First-principles data

rhombohedral Y4Au2Zn intermetallic (#166) | r2SCAN meta-GGA | bulk modulus K 70 GPa
monoclinic lanthanum nickel copper boride (La2Ni4CuB4) (#12) | r2SCAN meta-GGA | bulk modulus K 139 GPa
Hf4Ir7Si6 (Im-3m) | r2SCAN meta-GGA | bulk modulus K 236 GPa
SrCaAu10 (Pmmm) | r2SCAN meta-GGA | bulk modulus K 107 GPa
Ag7Nb(SO4)6 (R-3) | r2SCAN meta-GGA | bulk modulus K 47 GPa
cubic Li2MgIr intermetallic (#215) | r2SCAN meta-GGA | bulk modulus K 66 GPa
MnPdIrO6 (P-31c) | r2SCAN+U | bulk modulus K 108 GPa
rhombohedral Sc4Ni2ZnGa intermetallic (#166) | r2SCAN meta-GGA | bulk modulus K 100 GPa
rhombohedral silver tin selenide (Ag3SnSe3) (#148) | r2SCAN meta-GGA | bulk modulus K 40 GPa
tetragonal hafnium vanadium germanide (HfVGe) (#139) | r2SCAN meta-GGA | bulk modulus K 142 GPa
BaMg4Ge3 (P4/mmm) | r2SCAN meta-GGA | bulk modulus K 52 GPa
orthorhombic Mg6Ir intermetallic (#63) | r2SCAN meta-GGA | bulk modulus K 57 GPa